First-principles data

Calculations on Ru impurity in hexagonal TaN [P-6m2] (Δμi ≤ 0 and vacancy E_f ≥ 0 as the only bounds on the rich limits, no limits from other compounds) with optB86b-vdW on r2SCAN geometries (remark: the same calculation in r2SCAN missed its lab check; may not be converged with the cell's size; this route is in doubt) yield an activation energy for N-vacancy-mediated diffusion at equilibrium under Ta-rich conditions, referenced to the most stable site of 8.33 eV and an equilibrium Ea for N-vacancy-assisted diffusion from the ground-state site, N-rich of 16.33 eV.

With r²SCAN, we obtain for Co impurity in hexagonal NbN [P-6m2] (Δμi ≤ 0 and vacancy E_f ≥ 0 as the only bounds on the rich limits, no limits from other compounds) (remark: this method missed its lab check; this route is in doubt) an activation energy for N-vacancy-mediated diffusion at equilibrium under Nb-rich conditions, referenced to the most stable site of 5.78 eV and an equilibrium Ea for N-vacancy-assisted diffusion from the ground-state site, N-rich of 13.75 eV.